Computed values

| compound | symmetry | system | theory | mean density of states in a window of roughly ±0.4 eV centred on EF [states/eV per atom] |
|---|---|---|---|---|
| VPt5Ni6 | Immm, No. 71 | neutral vanadium-on-Pt antisite defect (site 2 of 3), 36-site supercell | r2SCAN meta-GGA | 1.188 |